Ruddlesden–Popper Li2SrNb2O7 in I4/mmm
functional: HSE06@PBE
calculated E_g: 3.49 eV

GaBP2 in P3m1
functional: DFT (PBE)
calculated E_g: 0.42 eV